Relaxed structures from a DFT study of Au on Co's site at the basal ⟨a⟩ edge dislocation in Co (P63/mmc)

They can include metastable forms and reference structures, such as a clean host or a free molecule. Learned potentials proposed many of the starting structures, and made any amorphous part.

The defect in the dipole's cell (AuCo743, net moment 1233.4 μB), relaxed in RPBE with the first 500 atoms held:
744
Lattice="39.1538 0 0 0.0682 24.4975 2.1788 0 0 8.7151" pbc="T T T"
Co 9.427 5.296 0.511
Co 12.111 5.293 0.528
Co 4.012 5.225 0.642
Co 6.728 5.303 0.561
Co 14.832 5.261 0.603
Co 19.924 0.987 0.742
Co 38.115 0.956 0.746
Co 1.569 1.085 0.725
Co 17.309 1.12 0.718
Co 4.181 1.202 0.7
Co 14.694 1.227 0.691
Co 6.795 1.272 0.68
Co 9.428 1.291 0.673
Co 12.07 1.279 0.676
Co 25.227 4.828 0.71
Co 27.77 4.785 0.712
Co 30.311 4.782 0.713
Co 32.853 4.818 0.712
Co 22.678 4.904 0.705
Co 35.397 4.888 0.71
Co 20.113 5.01 0.694
Co 37.952 4.985 0.704
Co 1.378 5.101 0.686
Co 17.511 5.135 0.667
Co 27.724 0.73 0.791
Co 30.327 0.726 0.792
Co 25.126 0.775 0.777
Co 32.924 0.762 0.779
Co 35.516 0.841 0.763
Co 22.529 0.862 0.76
Co 5.88 9.446 0.857
Co 10.704 9.447 0.927
Co 8.297 9.457 0.914
Co 13.114 9.45 0.887
Co 8.098 3.301 1.234
Co 10.758 3.294 1.22
Co 2.815 3.167 1.345
Co 16.056 3.208 1.316
Co 5.452 3.277 1.287
Co 13.414 3.287 1.257
Co 29.032 2.748 1.447
Co 23.881 2.838 1.432
Co 26.457 2.773 1.443
Co 31.605 2.765 1.446
Co 34.178 2.823 1.438
Co 21.295 2.939 1.408
Co 36.756 2.914 1.421
Co 0.197 3.033 1.391
Co 18.688 3.068 1.37
Co 31.555 6.834 1.409
Co 34.058 6.886 1.416
Co 36.555 6.968 1.428
Co 39.034 7.077 1.449
Co 36.426 11.074 1.426
Co 36.335 15.195 1.408
Co 19.091 7.109 1.463
Co 2.326 7.209 1.496
Co 16.668 7.256 1.538
Co 38.873 11.199 1.466
Co 2.159 11.333 1.507
Co 38.774 15.333 1.453
Co 2.073 15.455 1.482
Co 4.541 15.55 1.504
Co 7.018 15.61 1.521
Co 9.498 15.634 1.53
Co 11.977 15.621 1.527
Co 14.454 15.571 1.511
Co 4.726 7.351 1.606
Co 4.603 11.448 1.552
Co 7.053 11.51 1.598
Co 9.497 11.519 1.625
Co 11.937 11.513 1.614
Co 14.385 11.471 1.573
Co 7.105 7.394 1.748
Co 14.284 7.38 1.679
Co 9.499 7.357 1.81
Co 11.901 7.366 1.789
Co 8.084 5.301 2.708
Co 10.768 5.293 2.689
Co 13.466 5.29 2.739
Co 2.685 5.163 2.847
Co 16.184 5.202 2.819
Co 5.364 5.279 2.782
Co 34.017 8.931 2.846
Co 36.408 13.135 2.837
Co 36.248 17.255 2.838
Co 23.828 0.813 2.948
Co 21.228 0.921 2.93
Co 36.815 0.895 2.934
Co 0.264 1.021 2.915
Co 2.875 1.147 2.892
Co 18.617 1.054 2.909
Co 5.487 1.244 2.867
Co 16.001 1.18 2.883
Co 8.109 1.286 2.854
Co 10.75 1.288 2.852
Co 13.384 1.26 2.861
Co 26.499 4.802 2.89
Co 29.041 4.779 2.891
Co 31.582 4.795 2.891
Co 34.124 4.849 2.89
Co 23.953 4.862 2.887
Co 36.673 4.933 2.886
Co 0.084 5.042 2.875
Co 21.398 4.954 2.88
Co 18.818 5.07 2.862
Co 36.488 9.019 2.867
Co 38.945 9.135 2.894
Co 2.234 9.27 2.934
Co 38.848 13.268 2.879
Co 2.138 13.397 2.919
Co 38.682 17.392 2.898
Co 2 17.507 2.923
Co 4.494 17.596 2.936
Co 14.507 17.618 2.94
Co 6.996 17.656 2.944
Co 9.501 17.681 2.947
Co 12.005 17.668 2.946
Co 1.774 21.559 2.94
Co 17.234 21.588 2.938
Co 4.356 21.657 2.92
Co 6.929 21.723 2.91
Co 12.077 21.736 2.91
Co 14.652 21.68 2.919
Co 9.502 21.751 2.907
Co 26.424 0.747 2.964
Co 29.026 0.724 2.973
Co 31.626 0.739 2.966
Co 34.22 0.796 2.95
Co 16.754 9.315 2.956
Co 4.665 9.403 2.997
Co 14.325 9.43 3.032
Co 4.591 13.5 2.958
Co 14.402 13.522 2.971
Co 7.047 13.562 2.987
Co 9.499 13.581 2.998
Co 11.949 13.57 2.994
Co 35.703 21.3 3.024
Co 38.328 21.434 2.974
Co 9.501 9.449 3.107
Co 7.091 9.462 3.068
Co 11.908 9.45 3.091
Co 6.774 3.299 3.437
Co 9.428 3.297 3.399
Co 12.088 3.293 3.412
Co 1.503 3.099 3.549
Co 17.375 3.14 3.523
Co 4.133 3.23 3.496
Co 14.736 3.26 3.465
Co 25.169 2.801 3.617
Co 27.744 2.755 3.625
Co 30.319 2.752 3.626
Co 32.892 2.789 3.622
Co 22.59 2.884 3.6
Co 35.466 2.864 3.609
Co 19.995 3.001 3.57
Co 38.051 2.971 3.586
Co 32.807 6.855 3.591
Co 35.308 6.923 3.6
Co 37.798 7.02 3.615
Co 1.109 7.141 3.646
Co 35.2 11.022 3.585
Co 37.65 11.134 3.625
Co 37.553 15.265 3.612
Co 0.845 15.397 3.647
Co 3.142 19.59 3.646
Co 15.861 19.616 3.647
Co 5.689 19.667 3.643
Co 8.231 19.712 3.642
Co 10.772 19.718 3.642
Co 13.314 19.685 3.644
Co 36.955 23.383 3.635
Co 0.411 23.512 3.613
Co 18.601 23.545 3.607
Co 3.012 23.633 3.595
Co 5.606 23.722 3.579
Co 13.402 23.739 3.573
Co 15.998 23.662 3.589
Co 8.2 23.768 3.565
Co 10.802 23.773 3.561
Co 17.873 7.18 3.671
Co 3.531 7.281 3.721
Co 0.939 11.266 3.665
Co 3.38 11.396 3.708
Co 15.61 11.429 3.727
Co 3.305 15.506 3.672
Co 5.779 15.585 3.692
Co 8.258 15.627 3.706
Co 10.738 15.632 3.709
Co 13.216 15.601 3.699
Co 37.147 19.369 3.677
Co 0.583 19.487 3.654
Co 31.726 23.219 3.678
Co 34.343 23.275 3.661
Co 15.473 7.331 3.782
Co 5.828 11.487 3.755
Co 8.277 11.519 3.794
Co 10.717 11.517 3.803
Co 13.16 11.499 3.775
Co 5.916 7.396 3.861
Co 13.095 7.382 3.925
Co 8.299 7.373 3.97
Co 10.701 7.354 3.988
Co 6.728 5.302 4.919
Co 9.427 5.296 4.868
Co 12.111 5.294 4.886
Co 14.694 1.227 5.049
Co 6.795 1.272 5.037
Co 9.428 1.291 5.031
Co 12.07 1.279 5.034
Co 1.378 5.101 5.043
Co 17.511 5.135 5.024
Co 4.011 5.226 4.999
Co 14.831 5.261 4.96
Co 35.254 8.971 5.035
Co 37.628 13.2 5.037
Co 27.724 0.73 5.149
Co 25.126 0.775 5.135
Co 32.924 0.762 5.137
Co 35.516 0.841 5.121
Co 22.529 0.862 5.118
Co 19.924 0.987 5.099
Co 38.115 0.956 5.104
Co 1.569 1.085 5.083
Co 17.309 1.12 5.075
Co 4.181 1.202 5.058
Co 25.227 4.828 5.067
Co 27.77 4.785 5.07
Co 30.311 4.782 5.07
Co 32.853 4.818 5.07
Co 22.678 4.904 5.063
Co 35.397 4.888 5.068
Co 20.113 5.01 5.052
Co 37.952 4.985 5.061
Co 37.719 9.074 5.058
Co 1.014 9.201 5.09
Co 3.45 9.34 5.14
Co 0.915 13.334 5.078
Co 3.363 13.453 5.117
Co 37.459 17.326 5.054
Co 0.76 17.452 5.092
Co 3.245 17.555 5.109
Co 5.744 17.63 5.119
Co 13.257 17.647 5.123
Co 8.248 17.673 5.125
Co 10.753 17.679 5.126
Co 0.477 21.499 5.134
Co 3.067 21.612 5.108
Co 15.941 21.639 5.106
Co 5.642 21.695 5.093
Co 8.215 21.742 5.087
Co 10.789 21.749 5.087
Co 13.364 21.713 5.092
Co 30.327 0.726 5.15
Co 5.88 9.446 5.214
Co 15.539 9.382 5.171
Co 13.114 9.45 5.245
Co 5.819 13.536 5.153
Co 8.274 13.576 5.174
Co 10.724 13.579 5.176
Co 13.175 13.552 5.164
Co 34.384 21.243 5.232
Co 37.018 21.367 5.176
Co 10.704 9.447 5.285
Co 8.297 9.457 5.272
Co 5.452 3.278 5.645
Co 8.099 3.301 5.591
Co 10.759 3.294 5.577
Co 13.414 3.287 5.615
Co 0.197 3.033 5.748
Co 18.688 3.068 5.727
Co 2.815 3.167 5.703
Co 16.056 3.208 5.674
Co 6.902 23.75 5.75
Co 9.5 23.775 5.739
Co 12.103 23.761 5.744
Co 29.031 2.748 5.805
Co 23.881 2.838 5.789
Co 26.457 2.773 5.801
Co 31.605 2.765 5.803
Co 34.178 2.823 5.795
Co 21.295 2.939 5.766
Co 36.756 2.914 5.778
Co 31.555 6.834 5.767
Co 34.058 6.886 5.774
Co 36.555 6.968 5.786
Co 19.091 7.109 5.82
Co 39.034 7.077 5.806
Co 36.426 11.074 5.784
Co 38.873 11.199 5.823
Co 36.335 15.195 5.766
Co 38.774 15.333 5.81
Co 2.073 15.455 5.839
Co 38.447 19.429 5.842
Co 1.865 19.542 5.828
Co 4.416 19.633 5.823
Co 6.96 19.694 5.821
Co 9.501 19.72 5.82
Co 12.043 19.706 5.822
Co 14.587 19.655 5.824
Co 33.036 23.24 5.85
Co 35.649 23.324 5.827
Co 38.261 23.447 5.803
Co 19.906 23.478 5.797
Co 1.712 23.575 5.783
Co 17.298 23.608 5.777
Co 4.309 23.683 5.766
Co 14.7 23.706 5.76
Co 2.326 7.209 5.854
Co 16.668 7.256 5.895
Co 2.159 11.333 5.865
Co 4.603 11.448 5.91
Co 14.385 11.471 5.93
Co 4.541 15.55 5.861
Co 7.018 15.61 5.879
Co 9.498 15.634 5.888
Co 11.977 15.621 5.884
Co 14.454 15.571 5.869
Co 35.831 19.305 5.878
Co 4.726 7.352 5.964
Co 14.284 7.38 6.036
Co 7.053 11.51 5.956
Co 9.497 11.519 5.982
Co 11.937 11.513 5.972
Co 7.105 7.393 6.106
Co 11.901 7.366 6.147
Co 9.498 7.357 6.167
Co 10.768 5.293 7.047
Co 5.364 5.28 7.14
Co 8.084 5.301 7.065
Co 13.467 5.29 7.097
Co 2.875 1.147 7.249
Co 5.487 1.244 7.225
Co 16.001 1.18 7.24
Co 8.109 1.286 7.211
Co 10.75 1.288 7.21
Co 13.385 1.26 7.218
Co 26.499 4.802 7.247
Co 29.041 4.779 7.249
Co 31.582 4.795 7.249
Co 34.124 4.849 7.248
Co 23.953 4.862 7.244
Co 36.673 4.933 7.244
Co 0.084 5.042 7.233
Co 21.398 4.954 7.237
Co 18.818 5.07 7.22
Co 2.685 5.163 7.205
Co 16.184 5.202 7.176
Co 34.017 8.931 7.204
Co 36.488 9.019 7.225
Co 36.408 13.135 7.194
Co 38.848 13.268 7.237
Co 36.248 17.255 7.195
Co 26.424 0.747 7.322
Co 29.026 0.724 7.33
Co 31.626 0.739 7.323
Co 23.828 0.813 7.305
Co 34.22 0.796 7.308
Co 21.228 0.921 7.288
Co 36.815 0.895 7.292
Co 0.264 1.021 7.273
Co 18.617 1.054 7.266
Co 38.945 9.135 7.252
Co 2.234 9.27 7.291
Co 16.754 9.314 7.314
Co 2.138 13.397 7.276
Co 4.591 13.5 7.315
Co 14.402 13.522 7.328
Co 7.047 13.562 7.345
Co 38.682 17.392 7.256
Co 2 17.507 7.28
Co 4.494 17.596 7.293
Co 14.507 17.618 7.297
Co 6.996 17.656 7.302
Co 9.501 17.681 7.305
Co 12.005 17.668 7.304
Co 38.328 21.434 7.332
Co 1.774 21.558 7.298
Co 17.234 21.588 7.296
Co 4.356 21.658 7.278
Co 6.929 21.723 7.268
Co 12.077 21.736 7.267
Co 14.652 21.68 7.276
Co 9.502 21.751 7.265
Co 4.665 9.403 7.354
Co 14.325 9.43 7.389
Co 7.091 9.461 7.426
Co 11.908 9.45 7.449
Co 9.499 13.581 7.356
Co 11.949 13.57 7.351
Co 35.703 21.3 7.382
Co 9.501 9.449 7.464
Co 6.773 3.299 7.794
Co 9.428 3.296 7.756
Co 12.088 3.293 7.769
Co 14.736 3.26 7.823
Co 19.995 3.001 7.927
Co 38.051 2.971 7.944
Co 1.503 3.099 7.906
Co 17.375 3.14 7.881
Co 4.133 3.23 7.853
Co 32.807 6.855 7.948
Co 35.2 11.022 7.943
Co 5.605 23.722 7.937
Co 13.402 23.739 7.93
Co 15.998 23.662 7.947
Co 8.2 23.768 7.922
Co 10.802 23.773 7.919
Co 25.169 2.801 7.975
Co 27.744 2.755 7.982
Co 30.319 2.752 7.983
Co 32.892 2.789 7.979
Co 22.59 2.884 7.958
Co 35.466 2.864 7.967
Co 35.308 6.923 7.958
Co 37.798 7.02 7.973
Co 1.109 7.141 8.003
Co 17.873 7.18 8.028
Co 37.65 11.134 7.982
Co 0.939 11.266 8.022
Co 37.553 15.265 7.969
Co 0.845 15.397 8.005
Co 3.305 15.506 8.03
Co 5.779 15.585 8.049
Co 37.147 19.368 8.035
Co 0.583 19.487 8.012
Co 3.142 19.59 8.003
Co 15.861 19.616 8.005
Co 5.689 19.667 8
Co 8.231 19.712 7.999
Co 10.772 19.718 8
Co 13.314 19.685 8.001
Co 31.726 23.219 8.035
Co 34.343 23.275 8.018
Co 36.955 23.383 7.993
Co 0.411 23.512 7.971
Co 18.601 23.545 7.965
Co 3.012 23.633 7.953
Co 3.531 7.281 8.078
Co 15.473 7.33 8.139
Co 3.38 11.396 8.066
Co 15.61 11.429 8.085
Co 5.828 11.487 8.112
Co 13.16 11.5 8.132
Co 8.258 15.627 8.063
Co 10.738 15.632 8.067
Co 13.216 15.601 8.056
Co 5.916 7.397 8.218
Co 8.276 11.519 8.152
Co 10.717 11.517 8.16
Co 8.298 7.372 8.327
Co 10.701 7.354 8.346
Co 13.095 7.382 8.282
Co 35.254 8.971 9.392
Co 37.719 9.074 9.416
Co 1.014 9.201 9.448
Co 37.628 13.2 9.395
Co 0.915 13.334 9.435
Co 37.459 17.326 9.411
Co 0.76 17.452 9.449
Co 5.642 21.695 9.45
Co 8.215 21.742 9.444
Co 10.789 21.749 9.444
Co 13.364 21.713 9.449
Co 3.45 9.34 9.498
Co 15.539 9.382 9.529
Co 3.363 13.453 9.475
Co 5.819 13.536 9.511
Co 8.274 13.576 9.531
Co 10.724 13.579 9.534
Co 13.175 13.551 9.521
Co 3.245 17.555 9.466
Co 5.744 17.63 9.477
Co 13.257 17.647 9.48
Co 8.248 17.673 9.482
Co 10.753 17.679 9.484
Co 37.018 21.367 9.533
Co 0.477 21.499 9.492
Co 3.066 21.612 9.465
Co 15.941 21.639 9.463
Co 34.384 21.243 9.589
Co 1.712 23.575 10.14
Co 17.298 23.608 10.134
Co 4.309 23.683 10.124
Co 6.902 23.75 10.108
Co 14.7 23.706 10.117
Co 9.5 23.776 10.097
Co 12.103 23.761 10.102
Co 35.831 19.305 10.236
Co 38.447 19.429 10.2
Co 1.865 19.542 10.185
Co 4.416 19.632 10.18
Co 6.96 19.694 10.178
Co 9.501 19.72 10.178
Co 12.043 19.706 10.179
Co 14.587 19.655 10.181
Co 33.036 23.24 10.207
Co 35.649 23.324 10.184
Co 38.261 23.447 10.16
Co 19.906 23.478 10.154
Co 26.547 6.836 1.408
Co 29.051 6.816 1.407
Co 24.045 6.894 1.416
Co 21.555 6.987 1.431
Co 26.617 10.927 1.359
Co 29.069 10.91 1.356
Co 31.519 10.927 1.363
Co 24.16 10.986 1.387
Co 33.973 10.978 1.388
Co 21.708 11.089 1.433
Co 21.787 15.215 1.404
Co 19.267 11.228 1.477
Co 16.83 11.369 1.524
Co 19.36 15.362 1.455
Co 16.914 15.484 1.487
Co 29.091 17.152 2.537
Co 31.487 17.118 2.577
Co 26.701 17.208 2.559
Co 26.659 12.926 2.738
Co 29.09 12.969 2.729
Co 31.524 12.979 2.745
Co 33.863 17.121 2.706
Co 24.26 17.231 2.686
Co 24.101 8.935 2.848
Co 26.583 8.877 2.831
Co 29.062 8.86 2.823
Co 31.54 8.877 2.83
Co 24.148 12.979 2.78
Co 33.969 13.028 2.788
Co 21.718 13.148 2.84
Co 21.881 17.28 2.837
Co 21.635 9.034 2.87
Co 19.187 9.165 2.904
Co 19.285 13.295 2.883
Co 16.848 13.427 2.929
Co 19.456 17.422 2.897
Co 16.992 17.536 2.924
Co 22.456 21.33 3.026
Co 19.833 21.465 2.974
Co 25.1 21.24 3.089
Co 27.764 21.22 3.131
Co 30.416 21.201 3.128
Co 33.065 21.208 3.082
Co 27.965 15.048 3.415
Co 30.315 15.045 3.429
Co 27.847 10.916 3.54
Co 30.296 10.915 3.537
Co 32.711 15.041 3.48
Au 25.456 15.077 3.485
Co 27.799 6.822 3.587
Co 30.304 6.819 3.587
Co 22.797 6.936 3.602
Co 25.295 6.863 3.591
Co 20.317 7.043 3.623
Co 25.389 10.929 3.559
Co 32.747 10.947 3.553
Co 22.928 11.031 3.594
Co 20.484 11.156 3.634
Co 22.936 15.15 3.555
Co 35.127 15.126 3.555
Co 20.56 15.291 3.615
Co 21.211 23.413 3.631
Co 18.048 11.301 3.68
Co 18.132 15.427 3.653
Co 15.683 15.532 3.679
Co 34.491 19.245 3.731
Co 21.007 19.399 3.682
Co 18.419 19.519 3.658
Co 26.451 23.234 3.675
Co 29.094 23.213 3.684
Co 23.827 23.301 3.657
Co 29.078 19.204 3.849
Co 31.768 19.196 3.811
Co 23.665 19.289 3.755
Co 26.401 19.253 3.812
Co 27.87 17.129 4.727
Co 30.279 17.135 4.726
Co 32.67 17.1 4.811
Co 27.858 12.983 4.92
Co 30.297 12.976 4.912
Co 32.743 12.997 4.944
Co 25.481 17.239 4.865
Co 25.341 8.903 5.022
Co 27.821 8.863 5.006
Co 30.299 8.866 5.004
Co 32.779 8.9 5.016
Co 22.868 8.978 5.039
Co 25.403 12.951 4.989
Co 22.948 13.093 5.002
Co 35.189 13.074 4.992
Co 20.508 13.223 5.04
Co 23.094 17.194 4.962
Co 35.05 17.183 4.959
Co 20.682 17.353 5.049
Co 20.41 9.098 5.065
Co 17.969 9.239 5.106
Co 18.07 13.366 5.085
Co 15.625 13.479 5.13
Co 18.231 17.482 5.093
Co 15.751 17.581 5.112
Co 18.531 21.53 5.133
Co 23.775 21.282 5.238
Co 21.144 21.395 5.178
Co 26.43 21.224 5.3
Co 29.086 21.204 5.315
Co 31.743 21.198 5.287
Co 31.495 15.038 5.628
Co 29.093 15.05 5.604
Co 26.619 10.931 5.728
Co 29.068 10.915 5.714
Co 31.519 10.928 5.721
Co 33.973 10.979 5.746
Co 26.689 15.045 5.704
Co 33.911 15.071 5.695
Co 26.547 6.837 5.767
Co 29.052 6.815 5.765
Co 24.045 6.895 5.774
Co 21.554 6.986 5.789
Co 24.156 10.986 5.755
Co 21.707 11.092 5.79
Co 19.266 11.23 5.835
Co 24.214 15.09 5.758
Co 21.788 15.216 5.766
Co 19.361 15.362 5.814
Co 16.914 15.484 5.847
Co 19.71 19.459 5.846
Co 17.138 19.571 5.83
Co 25.137 23.26 5.848
Co 22.517 23.353 5.824
Co 16.829 11.37 5.882
Co 22.325 19.33 5.883
Co 27.772 23.219 5.858
Co 30.411 23.21 5.86
Co 27.736 19.202 6.016
Co 30.42 19.2 6.012
Co 33.131 19.204 5.95
Co 25.011 19.272 5.977
Co 29.079 17.146 6.895
Co 31.48 17.118 6.933
Co 26.677 17.128 6.962
Co 26.634 12.986 7.123
Co 29.077 12.978 7.087
Co 31.518 12.981 7.103
Co 33.966 13.029 7.146
Co 33.859 17.121 7.064
Co 24.288 17.156 7.079
Co 24.104 8.938 7.209
Co 26.581 8.881 7.192
Co 29.06 8.862 7.181
Co 31.54 8.878 7.187
Co 21.637 9.037 7.229
Co 24.175 13.038 7.164
Co 21.728 13.153 7.195
Co 19.29 13.297 7.241
Co 21.893 17.279 7.185
Co 19.188 9.166 7.262
Co 16.85 13.428 7.287
Co 19.463 17.421 7.255
Co 16.995 17.535 7.282
Co 19.835 21.463 7.332
Co 33.066 21.208 7.439
Co 22.46 21.326 7.384
Co 25.105 21.242 7.458
Co 27.759 21.208 7.488
Co 30.419 21.202 7.483
Co 30.291 15.047 7.784
Co 32.7 15.042 7.835
Co 25.454 15.059 7.848
Co 27.89 15.052 7.798
Co 27.799 6.822 7.943
Co 30.303 6.82 7.944
Co 25.295 6.862 7.947
Co 27.844 10.918 7.896
Co 30.293 10.918 7.893
Co 32.745 10.948 7.909
Co 22.931 11.034 7.948
Co 25.388 10.954 7.915
Co 23.009 15.148 7.904
Co 35.123 15.126 7.912
Co 22.797 6.937 7.959
Co 20.318 7.044 7.98
Co 20.487 11.159 7.991
Co 18.049 11.302 8.037
Co 20.582 15.291 7.969
Co 18.141 15.427 8.01
Co 15.686 15.532 8.037
Co 21.013 19.395 8.041
Co 18.421 19.518 8.015
Co 26.455 23.234 8.032
Co 29.092 23.211 8.039
Co 23.826 23.299 8.014
Co 21.211 23.411 7.989
Co 34.491 19.245 8.089
Co 23.666 19.275 8.102
Co 26.399 19.215 8.178
Co 29.087 19.209 8.199
Co 31.772 19.196 8.166
Co 30.289 17.138 9.082
Co 27.885 17.155 9.088
Co 25.484 17.124 9.174
Co 32.674 17.101 9.168
Co 25.407 13.009 9.307
Co 27.862 12.976 9.272
Co 30.3 12.975 9.269
Co 32.744 12.997 9.301
Co 22.946 13.088 9.349
Co 35.19 13.075 9.349
Co 23.087 17.203 9.305
Co 35.052 17.183 9.316
Co 25.341 8.9 9.377
Co 27.822 8.864 9.362
Co 30.301 8.866 9.361
Co 32.78 8.9 9.373
Co 22.867 8.981 9.395
Co 20.409 9.098 9.422
Co 20.507 13.223 9.397
Co 18.069 13.365 9.442
Co 20.681 17.353 9.408
Co 18.231 17.482 9.449
Co 17.968 9.239 9.463
Co 15.625 13.479 9.487
Co 15.751 17.581 9.469
Co 21.145 21.392 9.535
Co 18.531 21.529 9.49
Co 31.744 21.199 9.644
Co 23.777 21.273 9.597
Co 26.433 21.225 9.651
Co 29.095 21.215 9.668
Co 26.709 15.061 9.939
Co 31.5 15.038 9.984
Co 24.2 15.098 9.994
Co 29.104 15.054 9.954
Co 33.913 15.071 10.051
Co 22.336 19.329 10.249
Co 19.711 19.46 10.203
Co 17.138 19.571 10.187
Co 27.773 23.221 10.216
Co 30.414 23.212 10.219
Co 25.138 23.26 10.202
Co 22.519 23.351 10.18
Co 33.13 19.204 10.309
Co 25.048 19.252 10.303
Co 27.756 19.232 10.365
Co 30.426 19.204 10.371
